formula & system & method & remark & result \\
\hline
amorphous HfO$_{2}$ surface with OH at an areal density of 6.7 nm⁻² & C atom (in C2F3O2; bonded to 2 O and C) of reacted CF3COOH (split into C2F3O2 (on Hf) and H (on O)), coverage 0.84 per nm² & r2SCAN on r2SCAN+rVV10 geometries & one small patch, and a learned potential made the glass; other products may be lower & atoms-in-molecules (AIM) charge on C in the ground state 1.77 e \\
non-crystalline Si$_{2}$N$_{2}$O & reaction Si-O + H2 → Si-H + H-O of one molecule with one Si-O bond, at one 1.65 Å bond picked as typical, with the attacked Si bonded to 1 O and 3 N, and the leaving O to 2 Si at an angle of 115° to the bond & r2SCAN+rVV10 & a learned potential made the glass; other bonds change too & ZPE correction to the reaction energy (from the gas-phase molecule and pristine glass) 0.25 eV \\